Simulation summary

crystal; system; theory; remark; shortest bond from adsorbate Cl to surface Zr [Å]; shortest bond from adsorbate H to surface Zr [Å]; shortest bond from adsorbate Si to surface O [Å]; largest change in Si-H bond length on adsorption [Å]; largest change in Si-Cl bond length on adsorption [Å]
adsorbed SiH2Cl2 on a bare monoclinic ZrO2 (-111) surface; molecularly adsorbed at 0.75 per nm²; r²SCAN+rVV10; at best metastable, as a reacted form is lower in r2SCAN+rVV10; 2.86; 2.07; 1.64; 0.174; 0.161